{"compound": "polar orthorhombic (Pca21) Hf0.5Zr0.5O2 with Sn on 6.25% of the cation sites and uncompensated vacancies on 3.12% of the O sites", "system": "stress-free, one quasi-random Hf15Zr15Sn2O62 cell, uniform polarization reversal with the polar and spacer layers swapping roles", "method": "r²SCAN+rVV10", "transition-state cell volume normalized per cation site [Å³]": 33.89, "calculated bandgap (at the transition state) [eV]": 2.90}
{"compound": "O-doped wurtzite AlN with O on 6.25% of anion sites and charge-compensating vacancies on 2.08% of cation sites", "system": "stress-free, Al47N45O3 cell, lowest unconstrained path found for polarization reversal in 48 formula units", "method": "r²SCAN+rVV10", "transition-state cell volume normalized per cation site [Å³]": 21.09, "lattice parameter ratio c/a of the transition-state structure": 1.611, "calculated bandgap (at the transition state) [eV]": 4.08}